Simulation summary

| Formula | Space group | Theory | Crystal density [g/cc] | Cohesive energy [eV atom⁻¹] |
|---|---|---|---|---|
| Ca2PN3 | Cmc21 | DFT (PBE) | 3.03 | 4.88 |